Calculated properties

According to r²SCAN, with a whole hole, (NO)(BF4) in Pnma (element: N, hole: whole) has a first inflection point of the N K-edge with a full core hole of 401.6 eV, a position of the lowest-energy peak in the nitrogen K-edge X-ray absorption spectrum calculated with a full 1s core hole of 402.0 eV, a σ_abs at the first N K-edge XAS peak (FCH) of 17.228 Mb and a position of the most intense feature in the nitrogen K-edge spectrum calculated with a full 1s hole of 402.0 eV.